At the GGA-PBE level, C7PbSi6 (I-4m2) shows a density of 4.757 g/cm3, an average nearest-neighbour interatomic distance of 1.930 Å, a unit-cell parameter a of 3.177 Å, a c-axis length of 31.80 Å and an average nearest-neighbor distance at the 4-coordinate Pb site of 2.221 Å.